Simulation summary

formula; case; method; remark; Zr 3d5/2 binding energy shift relative to the substrate peak [eV]; initial-state contribution to the substrate-referenced zirconium 3d5/2 binding-energy shift [eV]; Zr 3d5/2 XPS shift due to final-state effects, measured from the substrate's own peak [eV]
clean (-111) face of ZrO2 in the monoclinic phase; "surface Zr atom (bonded to 6 O, and to N of the adsorbate; 1.3 Å below the adsorbate-free surface's top heavy atom) beside intact adsorbed NMe3, coverage 0.75 × 10¹⁴ cm⁻²"; r2SCAN ΔSCF on r2SCAN+rVV10 geometries; "its lab check passed, but had no case like this; less sure for a transition metal in a compound"; -0.01; -0.02; 0.01